DFT-HSE06 run on (011)-oriented rubidium cadmium tribromide surface (Pnma), terminated by Br over Cd, from the bulk band edges finished: electron affinity = 3.3 eV